DFT results

Within TM, magnesium thallium hafnium telluride (MgTl2HfTe4) (P4/nbm) is found to have a formation energy from the elements of -0.56 eV/atom.
Hf3NbMn4 intermetallic (Pmmm) (cell parameters taken from Ti3NbMn4) was studied in r2SCAN, where its DOS within ~0.2 eV of E_F equals 0.883 states/eV per atom.